formula & symmetry & theory & position of the strongest infrared absorption band [cm^-1] & absolute infrared intensity of the most intense band [km/mol] & total IR intensity [km/mol] & highest polar LO phonon frequency [cm^-1] \\
\hline
Y2Mo2O7 & I41/a & PBEsol+U & 382 & 2816 & 12956 & 687 \\
CsBO2 & R-3c & r2SCAN meta-GGA & 1409 & 1142 & 2586 & 1475 \\
BeB2C2 & Pmmn & r2SCAN meta-GGA & 1266 & 1446 & 4157 & 1349 \\
AgC2S2O6F6 & P-1 & r2SCAN+rVV10 and HSE06 & 1103 & 2464 & 8628 & 1317 \\
HgGa2Se2 & R-3m & r2SCAN+rVV10 and r2SCAN & 213 & 556 & 608 & 246 \\
tetragonal Ruddlesden-Popper Sr3Hf2O7 & I4/mmm & r2SCAN meta-GGA & 601 & 3379 & 12189 & 752 \\
Ruddlesden–Popper Ba3Zr2O7 & - & r2SCAN meta-GGA & 211 & 3641 & 14294 & 678 \\
orthorhombic ErMnO3 & - & r2SCAN+U and HSE06 & 375 & 639 & 4060 & 709 \\
AgCrSnS4 & Imma & r2SCAN and PBEsol+U & 289 & 330 & 1877 & 366 \\
Ag2B2SeS3 & C2 & r2SCAN meta-GGA & 636 & 658 & 3087 & 682 \\
AgInAl4Se8 & C2 & r2SCAN+rVV10 and r2SCAN & 294 & 782 & 4066 & 419 \\
K2Pb2Ge2O7 & P-3 & r2SCAN meta-GGA & 721 & 3729 & 7484 & 902 \\